First-principles data

HISS gives amorphous indium tungsten oxide (In:W = 5:1 in atomic ratio) with interstitial hydrogen (165-atom model no. 6) (remark: a learned potential made the glass; the activation energy is too high, to judge by measurements on In-Ga-Zn oxides) a long-range diffusion barrier relative to the most stable site, q = +1 of 1.78 eV. PBEsol on HSE06 geometries predicts that carbon on the oxygen site neighboring zirconium on the hafnium site in monoclinic HfO$_{2}$ [P2$_{1}$/c] (charge -1, spin 1/2, on the O site with 4 Hf at a mean 2.20 Å, about C1 symmetry, nucleus: Zr with 6 O at 2.06 to 2.30 Å and 1 C at 2.18 Å, part of the defect, 2.18 Å from the atom with the most spin) (remark: this charge is never the stable one; the isotropic part is numerically unsure by about 3 MHz; the isotropic part lacks core polarization) has an isotropic hyperfine parameter a for zirconium-91 of -37.1 MHz. DFT-HSE06 predicts that a Si vacancy near the interface of Hf0.5Zr0.5O2/SiO2 on Si(001) (1.7 Å into the Si from interface 1, the upper (001) face of Si against SiO2, at a site bonded to 4 Si, Fermi level at the VBM of Si, against Si) (remark: one site in one model; the defect moves or rebonds away from this site; not checked against measurements) has a ΔH$_{f}$ (q = +2) of 3.18 eV. HSE06-D3(BJ)//r2SCAN+rVV10 predicts that the reaction O-H* + Ta(NMe2)5 → O-Ta(NMe2)4* + HNMe2 (first ligand exchange) on hydroxylated bixbyite In$_{2}$O$_{3}$(111) surface with a bridging OH density of 3.4 nm⁻² (in-plane supercell area 1.78 nm²) (remark: r2SCAN+rVV10 missed its lab check on barriers; a barrierless path may exist; charge probably enters the slab's conduction band, so it's sensitive to the k-mesh and method; the path ends above the lowest product, and the step's own rise may be far lower) has an overall kinetic barrier for reaction and desorption (largest cumulative climb between any state and a later one) of 0.58 eV. HSE06 on r2SCAN geometries predicts that an O atom (neighbours Zn at 1.88 Å (which has 4 O), Zn at 1.96 Å (3 O), Ga at 1.98 Å (6 O), Zn at 2.09 Å (4 O); 2.62 Å from the defect) at interstitial H (charge -1; as H on metal; nearest metals Zn at 1.6 Å, Zn at 1.8 Å, Zn at 2.9 Å, In at 3.3 Å and Ga at 3.5 Å) in amorphous 1:2:1 indium-gallium-zinc oxide (remark: such values missed their lab check; a learned potential made the glass; usually not the lowest form at this charge; includes a lasting rearrangement of the glass) has a ¹⁷O quadrupole coupling constant (C_Q) of 2.54 MHz and a quadrupolar asymmetry of 0.33. ωB97M-V//r2SCAN+rVV10 gives the ligand transfer F* + HCl → Cl* + HF, which hands Cl to a top In atom (originally bonded to 6 F) on InF$_{3}$ (01$\bar{1}$2) surface (1.17 nm² slab cell) (remark: not checked against measurements) an energy of the most strongly bound state found relative to the separated reactants of -1.35 eV and an energy of the separated products relative to the most strongly bound state found of 1.02 eV. rev-vdW-DF2//r2SCAN+rVV10 gives the reaction Si-H* + MnCp2 → Si-Mn(C5H5)* + CpH (ligand exchange on a hydrogen-ended surface) on H-passivated Si(100)-(2×1), each dimer atom bonded to one H (in-plane supercell area 1.18 nm²) (remark: not checked against measurements) a ΔE$_{ads}$ before reaction (negative if bound) of -1.65 eV and an energy of the separated products relative to the separated reactants of 0.11 eV. HSE06 on r2SCAN geometries predicts that an O atom (bonded to 2 In and 1 Zn; 3.15 Å from the defect) at an O vacancy holding two H (charge 0; as two H on metals; the missing O was bonded to 1 In and 2 Ga; nearest metals Ga at 2.1 Å, In at 2.1 Å, Ga at 2.4 Å, Ga at 3.2 Å and In at 3.7 Å) in amorphous 3:2:1 indium-gallium-zinc oxide (remark: such values missed their lab check; a learned potential made the glass) has a ¹⁷O quadrupole coupling constant (C_Q) of 5.25 MHz.